r2SCAN+rVV10 gives a vacuum-separated ZrO2 (110) slab containing 6 cation planes and constructed from the tetragonal structure (space group P42/nmc) (indexed on a 3.6 × 3.6 × 5.2 Å cell, with 1 HCl taken up on each face per 26 Å² cell) (remark: not checked against measurements; the film left that phase as it relaxed, and what it became depends on the search) an average cation Bader charge in cation layer 1 from the surface (averaged over both surfaces) of 2.62 e, an average cation Bader charge in cation layer 2 from the surface (averaged over both surfaces) of 2.67 e and an average cation Bader charge in cation layer 3 from the surface (averaged over both surfaces) of 2.67 e.

r2SCAN+rVV10 predicts that a free-standing HfO2 slab (parent phase: monoclinic P21/c, orientation: (100), cation layers: 6) (with 1 × (O replaced by 2 Cl) on each face per 27 Å² cell) (remark: not checked against measurements) has an average cation Bader charge in cation layer 1 from the surface (averaged over both surfaces) of 2.55 e, an average cation Bader charge in cation layer 2 from the surface (averaged over both surfaces) of 2.65 e and an average cation Bader charge in cation layer 3 from the surface (averaged over both surfaces) of 2.65 e.

r2SCAN+rVV10 predicts that a free-standing Hf0.5Zr0.5O2 slab (parent phase: monoclinic P21/c, orientation: (-111), cation layers: 8) (Hf and Zr in alternate planes, bare) (remark: not checked against measurements) has an average cation Bader charge in cation layer 1 (counted from the surface with the higher vacuum level) of 2.63 e, an average cation Bader charge in cation layer 2 (counted from the surface with the higher vacuum level) of 2.67 e, an average cation Bader charge in cation layer 3 (counted from the surface with the higher vacuum level) of 2.67 e, an average cation Bader charge in cation layer 4 (counted from the surface with the higher vacuum level) of 2.67 e, an average cation Bader charge in cation layer 5 (counted from the surface with the higher vacuum level) of 2.67 e and an average cation Bader charge in cation layer 6 (counted from the surface with the higher vacuum level) of 2.67 e.

r2SCAN+rVV10 predicts that an unsupported ultrathin film of rutile-phase GeO2 (P42/mnm) consisting of 6 cation planes parallel to (101) (at +2% biaxial strain, bare) (remark: not checked against measurements) has an average cation Bader charge in cation layer 1 from the surface (averaged over both surfaces) of 2.45 e, an average cation Bader charge in cation layer 2 from the surface (averaged over both surfaces) of 2.56 e and an average cation Bader charge in cation layer 3 from the surface (averaged over both surfaces) of 2.57 e.

r2SCAN+rVV10 gives a freestanding anatase-phase (I41/amd) TiO2 nanosheet with (112) faces and 6 cation layers (with 1 × (O replaced by NH) on each face per 29 Å² cell) (remark: not checked against measurements) an average cation Bader charge in cation layer 1 from the surface (averaged over both surfaces) of 2.21 e, an average cation Bader charge in cation layer 2 from the surface (averaged over both surfaces) of 2.35 e and an average cation Bader charge in cation layer 3 from the surface (averaged over both surfaces) of 2.36 e.